Computed values

Calculations on a (001) slab of wolframite InTaO₄ (t_film = 10.4 Å) with DFT (r2SCAN) yield an E_vac − E_VBM of 7.02 eV.
Calculations on a (001) slab of ZrGeO₄ (thickness ≈ 10 Å) with DFT (r2SCAN) yield an E_vac − E_VBM of 7.86 eV.
Calculations on the (010) surface of Ge3SSeTe (space group Cm) (10.0 Å film) with MS2 yield an E_vac − E_VBM of 5.09 eV.
Calculations on a freestanding sheet of GeSb₂Se₂Te₂ with revTPSS (remark: doubtful) yield an E_vac − E_VBM of 4.66 eV.